Simulation summary

Calculations on Mg<sub>4</sub>N<sub>4</sub>Ti (space group P-1) with the RPA on a reaction (on r2SCAN's orbitals) yield an energy given off on taking up O2 by the RPA of 9.52 eV per molecule.